formula & symmetry & theory & result \\
\hline
La6Si2PBr3 & C2/m, No. 12 & r2SCAN+rVV10 & intensity reflection coefficient at 450 nm 30 %; intensity reflection coefficient at 550 nm 24 %; intensity reflection coefficient at 633 nm 23 %; intensity reflection coefficient at 650 nm 23 % \\
Mg5AuGa2 & Pbam, No. 55 & r²SCAN & plasma energy 5.70 eV; rms Fermi velocity ⟨v_F²⟩^(1/2) 8.68 ×10⁵ m/s; λ × ρ_0 14.0 ×10⁻¹⁶ Ω m²; smallest principal plasma frequency 5.23 eV; largest principal value of ω_p 6.11 eV; product of resistivity and electron mean free path along the most favourable axis 12.8 ×10⁻¹⁶ Ω m² \\